{"compound": "Cu3Au-type Pt3Mn", "system": "(1 1 1) slab, 4.5 Å film", "method": "PBE", "surface energy [J/m2]": 1.64}
{"compound": "ordered Sc0.5Al0.5N", "space_group": "P3m1", "system": "(11-20) slab, 5.0 Å film", "method": "vdW-DF-C09", "remark": "doubtful: it includes the strain energy of another functional's geometry", "surface energy [J/m2]": 2.02}
{"compound": "TiTaC", "space_group": "P3m1", "system": "(11-20) slab, 9.2 Å film", "method": "PET-OMat-S (machine-learned potential)", "surface energy [J/m2]": 2.84}
{"compound": "hcp Cd", "space_group": "P63/mmc", "system": "(0001) surface, 15.9 Å film", "method": "PBEsol", "surface energy [J/m2]": 0.55, "experiment": "Cd (phase not stated): mean surface energy = 0.675 J/m² (563 to 573 K)"}
{"compound": "Ga2Al3Sb4As", "space_group": "R3m", "system": "(11-20) surface, 8.7 Å film", "method": "PBEsol+D3(BJ)", "remark": "doubtful: it includes the strain energy of another functional's geometry", "surface energy [J/m2]": 0.84}
{"compound": "Ca2Si2As3Br3", "space_group": "Cm", "system": "(0 1 0) slab, 4.1 Å film", "method": "PET-OMAD-S (machine-learned potential)", "surface energy [J/m2]": 0.28}
{"compound": "ZrO2", "space_group": "P42/nmc", "system": "(1 0 0) slab, 3.6 Å film", "method": "rigid-ion Morse (force field)", "remark": "doubtful", "surface energy [J/m2]": 2.16, "experiment": "ZrO2 (tetragonal, P42/nmc): mean surface energy = 0.9 J/m² (nanostructure, surface enthalpy, nanocrystalline samples, area from XRD crystallite size, oxide melt solution calorimetry)"}
{"compound": "ZrNbSi2", "space_group": "R-3m", "system": "(11-20) slab, 3.7 Å film", "method": "PBE", "surface energy [J/m2]": 1.78}
{"compound": "zinc blende GaN", "system": "(1 1 0) slab, 7.9 Å film", "method": "PBEsol+D3", "remark": "doubtful: it includes the strain energy of another functional's geometry", "surface energy [J/m2]": 2.34}
{"compound": "Si2CGe", "space_group": "P3m1", "system": "(11-20) slab, 6.9 Å film", "method": "PET-MAD-S 1.6 (machine-learned potential)", "surface energy [J/m2]": 0.50}
{"compound": "delta-Ni2Al3", "system": "(10-10) slab, 10.5 Å film", "method": "PET-OMat-S (machine-learned potential)", "surface energy [J/m2]": 2.18}
{"compound": "TiW4", "space_group": "C2/m", "system": "(100) surface, 6.4 Å film", "method": "PBEsol", "surface energy [J/m2]": 3.80}